| compound | symmetry | case | theory | remark | result | measured |
|---|---|---|---|---|---|---|
| AuGeBi | P3m1, no. 156 | - | WC | - | V/N 23 A^3/atom | - |
| ordered Ge$_{0.25}$Si$_{0.75}$ | R3m, no. 160 | - | MS-PBEl | - | V/N 21 A^3/atom | - |
| MgCu$_2$GeSeTe$_3$ | Cm, no. 8 | - | DFT-PBEsol | - | formation enthalpy -0.3 eV/atom | - |
| BaLaTi2O6 | P4/mmm | - | DFT-HSE06 | - | V/N 12 A^3/atom | - |
| BiSb$_3$Se$_6$ | Pm, no. 6 | - | PET-MAD-S 1.6+D3(BJ) (machine-learned potential) | - | formation enthalpy -0.3 eV/atom | - |
| TaRhCo | P6$_3$/mmc, no. 194 | - | PBEsol+DMFT | - | long-time d-shell moment in the paramagnet (maximum over sites) 0.236 Bohr magnetons; largest instantaneous d-shell magnetic moment 1.423 Bohr magnetons; mass enhancement m*/m 1.277 | - |
| Be4CdSSe4 | Imm2 | - | DFT-PBEsol | - | hole effective mass m$_h$* harmonically averaged over directions 0.410 mₑ; Hill-averaged shear modulus G$_H$ 42.47 GPa; isotropic Young's modulus in the Voigt–Reuss–Hill (VRH) scheme 107.1 GPa; Poisson's ratio from the Hill-averaged bulk and shear moduli 0.261; polycrystalline longitudinal sound velocity 5.388 km/s | - |
| Ca$_4$MgTe$_5$ | Immm, no. 71 | biaxially strained by +2% in the (001) plane, cell otherwise fixed | DFT (LDA) | - | E$_{strain}$ 7.682 meV atom⁻¹; mean in-plane stress σ$_∥$ (positive = tensile) 1.997 GPa | - |
| YZrIr$_2$Al | I$\bar{4}$m2, no. 119 | +2.4% axial strain in the [001] direction | HSEsol+SOC | - | calculated E$_g$ 0.0 eV | - |
| PtPd$_2$ | P$\bar{3}$m1, no. 164 | - | PBEsol+DMFT | - | long-time d-shell moment in the paramagnet (maximum over sites) 0.100 Bohr magnetons; largest instantaneous d-shell magnetic moment 0.727 Bohr magnetons; mass enhancement m*/m 1.119 | - |
| Cd$_4$SnSb | P4/mmm, no. 123 | - | DFT (LDA) | - | formation enthalpy 0.1 eV/atom | - |
| Cs$_2$SCl$_4$IBr | I4mm, no. 107 | - | DFT-r2SCAN | - | V/N 33 A^3/atom | - |
| wurtz-kesterite copper zinc silicon sulfide | - | +2.4% biaxial strain parallel to (100) | DD-r2SCANH | - | calculated lowest direct band-gap energy E$_{dir}$ 3.095 eV | unstrained Cu2ZnSiS4 (wurtz-stannite, Pmn21): smallest direct gap = 3.32 eV (300 K) |
| ordered W$_{0.75}$Mo$_{0.25}$SeTe | Pmm2, no. 25 | - | rVV10 | - | hole effective mass m$_h$* harmonically averaged over directions 1.240 mₑ; Hill-averaged shear modulus G$_H$ 29.31 GPa; isotropic Young's modulus in the Voigt–Reuss–Hill (VRH) scheme 71.85 GPa; Poisson's ratio from the Hill-averaged bulk and shear moduli 0.226 | - |
| Ba$_2$TaSnO$_6$ | P4/mmm, no. 123 | at 16 gigapascals | r2SCAN-L | - | density of states within about 0.2 eV of the Fermi energy 0.308 states/eV per atom | - |
| HfSn2GeO8 | Cmm2 | - | vdW-DF-cx | - | average electron effective mass 0.28 mₑ | - |
| Cu$_2$RuBr$_6$ | R$\bar{3}$, no. 148 | - | rVV10 | - | bulk elastic modulus 30 GPa | - |
| Hf$_3$Mn$_2$Pd | P4/mmm, no. 123 | - | r2SCAN+SOC | - | density of states within about 0.2 eV of the Fermi energy 0.396 states/eV per atom | - |
| Sn$_2$Si | P3m1, no. 156 | - | MS0 | - | V/N 30 A^3/atom | - |
| CoIr3Sb4Se4 | R3 | on the lattice of CoIr3Sb4Te4 | DFT-PBEsol | without LO-TO splitting | highest-frequency Γ mode without LO–TO splitting 215 cm-1 | - |
| KNa$_2$As | Pmmn, no. 59 | - | DFT-PBEsol | - | V/N 29 A^3/atom | - |
| CrAu4 | C2/m | +4.5% biaxial strain in the (001) plane | DFT-HSE06 | - | V/N 18 A^3/atom | - |
| CuAg | P$\bar{3}$m1, no. 164 | - | RPA@r2SCAN | - | formation enthalpy 0.1 eV/atom | - |
| PtNiB2 | Pmn21, no. 31 | - | PET-OMat-S (machine-learned potential) | - | V/N 10 A^3/atom | - |
| cadmium diarsenide | I4$_1$22, no. 98 | -0.8% axial strain in the [001] direction | PET-OMAD-S (machine-learned potential) | - | E$_{strain}$ 0.230 meV atom⁻¹; uniaxial stress (+ tensile, − compressive) -0.383 GPa | - |
| ScNb3Zr2 | P-62m | - | SevenNet-l3i5 (machine-learned potential) | - | bulk elastic modulus 127 GPa | - |
| Sb$_2$Al$_3$P$_5$ | I$\bar{4}$m2, no. 119 | at 3 gigapascals | DFT-PBEsol | - | density of states within about 0.2 eV of the Fermi energy 0.146 states/eV per atom | - |
| Nb3B4 | Immm | +1.5% shear strain between [010] and [001] | DFT-r2SCAN | - | density of states within about 0.2 eV of the Fermi energy 0.284 states/eV per atom; E$_{strain}$ 1.766 meV atom⁻¹; shear stress 3.597 GPa | - |
| L21 ScCu$_2$In | - | -1% biaxial strain parallel to (001) | DFT-r2SCAN | - | lowest zone-centre optic mode frequency (negative when imaginary) 117.6 cm-1 | - |
| NaFeI$_4$ | I$\bar{4}$, no. 82 | - | PBEsol+SOC | not the ground state | largest local spin magnetic moment μ$_{spin}$ 3.531 Bohr magnetons; magnitude of the largest atomic orbital magnetic moment 0.122 Bohr magnetons | - |
| In2GaNSb2 | P-4m2 | - | PET-OMat-S (machine-learned potential) | - | formation enthalpy 0.1 eV/atom | - |
| InAl2N3 | I-4m2 | - | PET-MAD-S 1.6 (machine-learned potential) | - | average lattice thermal conductivity at 300 K 97.19 W/mK; κ$_L$ perpendicular to c at 300 K 117.8 W/mK; average lattice thermal conductivity of the isotopically pure crystal at 300 K 97.85 W/mK | - |